DFT results

According to r2SCAN, SbB4As3O16 [P-4] has a formation energy of -1.80 eV per atom.
According to r2SCAN+U, MoO(OH) [No. 62] has a shear modulus of 51 GPa and a Young's modulus of 135 GPa.